Computed values

[optPBE-vdW] Pd2InGa2 [Cm]: density of states within about 0.4 eV of the Fermi level = 0.280 states/eV per atom
[DFT-PBEsol] Ca5ZnIn4 (110) [P4/mmm], 5.3 Å film (remark: doubtful: the cells may differ in a second way, such as a distortion that only some of them made, so their differences needn't come from the stated change): density of states within about 0.2 eV of the Fermi level = 0.687 states/eV per atom
[r2SCAN+rVV10] CoNiCu2 [P3m1]: density of states within about 0.4 eV of the Fermi level = 0.626 states/eV per atom, spin polarisation near the Fermi level = -44.11 %, largest spin moment on one atom = 1.890 μB
[DFT-HSE06] CsKO8Br2 [R-3m]: density = 3.244 g/cm³, mean distance to the nearest neighbour = 1.871 Å, lattice constant a = 6.082 Å, lattice constant c = 22.05 Å, mean distance from Br to its 4 nearest neighbours = 1.616 Å
[DFT-HSE06] Al6Ge5 [R-3c], substitutional Au on the Ge site (6-fold site), 1 in 20: theoretical gap between filled and empty levels = 0.000 eV
[DFT-PBEsol] K2CrOF5 [C2/c], neutral vacant O site, 36-atom cell, from the pure elements: defect formation energy = 1.87 eV
[SCAN+rVV10] ordered In0.5Ga0.125Al0.375N [Cm], neutral vacant N site (site 6 of 8), 32-atom cell, from the pure elements (remark: doubtful: it includes the strain energy of another functional's geometry): defect formation energy = 2.04 eV
[DFT-r2SCAN] LaMn4Al8 [I4/mmm], neutral Al antisite on the Mn site, 26-atom cell (remark: not the ground state): density of states within about 0.4 eV of the Fermi level = 0.476 states/eV per atom, spin polarisation near the Fermi level = -34.63 %, net spin moment of the cell = 19.56 μB, largest spin moment on one atom = 3.137 μB
[PET-OMat-S (machine-learned potential)] Sr4Ca2SnGeTe8 [C2/m]: bulk modulus = 35 GPa
[DFT (LDA)] LaBS3 (100) [P2_1/m], 15.1 Å film: electron affinity = 4.24 eV
[DFT-HSE06] ScAsTe [Pnma]: lattice constant a = 7.217 Å, lattice constant b = 3.906 Å, lattice constant c = 9.423 Å, density = 6.187 g/cm³, mean distance to the nearest neighbour = 2.803 Å, mean distance from Sc to its 9 nearest neighbours = 2.982 Å
[PET-OMAD-S (machine-learned potential)] ordered Mg0.5Cd0.25Zn0.25S (010) [Cm], 8.0 Å film: surface energy = 0.48 J/m2